{"formula": "gas-phase reaction WF6 + Si(NH2)(OSiH3)3 → W(NHSi(OSiH3)3)F5 + HF", "case": "second reactant: a molecular model of an amino group on oxide; surface modeled: silicon oxynitride", "xc": "PBE0-D3(BJ)//ωB97X-D3(BJ)", "remark": "not checked against measurements", "enthalpy of activation at 298 K (singlet pathway, from separated reactants) [kJ/mol]": 85.7}
{"formula": "gas-phase reaction MoO2Br2 + Si(NH2)(OSiH3)3 → MoO(NHSi(OSiH3)3)(OH)Br2", "case": "second reactant: a molecular model of an amino group on oxide; surface modeled: silicon oxynitride", "xc": "ωB97M-V//ωB97X-D3(BJ)", "remark": "not checked against measurements; another of the model's groups binds in the highest saddle, which may lie too low", "enthalpy of activation at 298 K (singlet pathway, from separated reactants) [kJ/mol]": 81.7}
{"formula": "gas-phase reaction P(OiPr)3 + NH3 → P(NH2)(OiPr)2 + iPrOH", "xc": "ωB97M-V//PBE0-D3(BJ)", "remark": "not checked against measurements; the barrier from the reactants' complex may be much higher", "one-step activation enthalpy at 298 K relative to the separated reactants [kJ/mol]": 209.6, "ΔG‡ (298 K, 1 bar), one step, relative to separated reactants [kJ/mol]": 259, "ΔG‡ (500 K, 1 bar), one step, relative to separated reactants [kJ/mol]": 293, "ΔG‡ (700 K, 1 bar), one step, relative to separated reactants [kJ/mol]": 325}
{"formula": "gas-phase reaction SiH2I2 + H2O → SiH2I(OH) + HI", "xc": "PBE0-D3(BJ)", "remark": "not checked against measurements; the barrier from the reactants' complex may be much higher", "one-step activation enthalpy at 298 K relative to the separated reactants [kJ/mol]": 38.3, "entropic term ΔS‡ of the one-step barrier at 298 K and 1 bar, measured from separated reactants [J/(mol K)]": -149}
{"formula": "gas-phase reaction MoCl5 + HOSiH2OSiH2OH → Mo(OSiH2OSiH2OH)Cl4 + HCl", "case": "second reactant: a molecular model of a pair of neighbouring silanols; surface modeled: silica", "xc": "PBE0-D3(BJ)//ωB97X-D3(BJ)", "remark": "not checked against measurements; a proton relay through the neighboring OH wasn't searched, and can be far lower", "ΔH‡ (298 K, doublet path, vs. separated reactants) [kJ/mol]": -12.2}
{"formula": "gas-phase reaction Al(CH3CH(CH2)CH3)2Br → Al(CH3CH(CH2)CH3)(CH3)Br + CH3CHCH2", "xc": "rev-vdW-DF2//PBE0-D3(BJ)", "remark": "the same calculation in ωB97M-V missed its lab check on main-group barriers", "activation enthalpy ΔH‡ at 298 K, one step [kJ/mol]": 129.7}
{"formula": "gas-phase reaction SiH3F → SiHF + H2", "xc": "r2SCAN-D4//PBE0-D3(BJ)", "remark": "the same calculation in ωB97M-V missed its lab check on main-group barriers", "activation enthalpy ΔH‡ at 298 K, one step [kJ/mol]": 256.7}
{"formula": "gas-phase reaction SeH(NH2) → Se + NH3", "xc": "ωB97M(2)//PBE0-D3(BJ)", "remark": "not checked against measurements; the products need a change of spin", "ΔH‡_298K for a single step [kJ/mol]": 157.6}